Calculated properties

gas-phase dissociation TaO(OMe)⁻ → TaO⁻ + OCH3
functional: ωB97M-V//ωB97X-D3(BJ)
remark: not checked against measurements
reaction energy for dissociation at 0 K: 4.83 eV

gas-phase reaction Ir(MeCp)(cod) + NH3 → Ir(NH2)(cod) + MeCpH, cod: 1,5-cyclooctadiene
functional: PBE0-D3(BJ)
remark: not checked against measurements; a species has a lower, rearranged form
reaction enthalpy at 298 K: 224.2 kJ/mol
ΔS(298 K, 1 bar) for the reaction: 51 J/(mol K)